Task: estimate the r2SCAN ΔSCF on r2SCAN+rVV10 geometries result for an Al atom (bonded to 2 C, and to F of the surface) of intact adsorbed AlMe3 on amorphous Al$_{2}$O$_{3}$ with 7.2 F atoms/nm² (coverage 0.90 per nm²) (remark: not checked against measurements; one small patch, and a learned potential made the glass; the surface is metastable, as it has a lower form; partly dissociated, with a bond stretched by over 18%; at best metastable, as a reacted form is lower; a bond of the surface opens).
Answer: Al 2p3/2 core-level shift vs. Al bonded to 3 C in gas-phase Al(CH3)3 1.32 eV, initial-state part of the Al 2p3/2 shift (relative to Al bonded to 3 C in gaseous AlMe3) 2.12 eV and final-state (screening) part of the Al 2p3/2 shift (relative to Al bonded to 3 C in gaseous AlMe3) -0.80 eV

Q: What does PBEsol ΔSCF on r2SCAN+rVV10 geometries give for a surface Al atom (bonded to 6 Ru and 3 Al, and to Cl of the adsorbate; level with the adsorbate-free surface's top heavy atom) beside reacted HCl (split into Cl (on Al and Ru) and H (on Ru)) on clean RuAl(110) slab (coverage 1.00 per nm²) (remark: its lab check passed, but had no case like this; other products may be lower)?
A: The aluminum 2p3/2 core-electron binding energy shift (ΔCEBE) from the same level in the substrate is 0.66 eV.

Q: What does HSE06 ΔSCF on r2SCAN+rVV10 geometries give for a surface Al atom (bonded to 4 N, and to In of the adsorbate; 1.0 Å below the adsorbate-free surface's top heavy atom) beside intact adsorbed InMe3 on clean AlN(10-10) slab (coverage 1.08 per nm²) (remark: its lab check passed, but had no case like this; partly dissociated, with a bond stretched by over 18%; at best metastable, as a reacted form is lower)?
A: The aluminum 2p3/2 core-electron binding energy shift (ΔCEBE) from the same level in the substrate is 0.09 eV.

Task: estimate the r2SCAN ΔSCF on r2SCAN+rVV10 geometries result for a surface Al atom (bonded to 6 Ni and 3 Al, and to F of the adsorbate; 0.2 Å above the adsorbate-free surface's top heavy atom) beside reacted ClF3 (split into Cl (on Al and Ni) and 3 × F (on Al)) on clean NiAl(110) slab (coverage 1.08 per nm²) (remark: its lab check passed, but had no case like this; other products may be lower).
Answer: aluminum 2p3/2 core-electron binding energy shift (ΔCEBE) from the same level in the substrate 0.20 eV, initial-state term of ΔE$_{B}$(Al 2p3/2) relative to the substrate line 0.06 eV and final-state (screening) contribution to the Al 2p3/2 binding energy shift from the substrate line 0.14 eV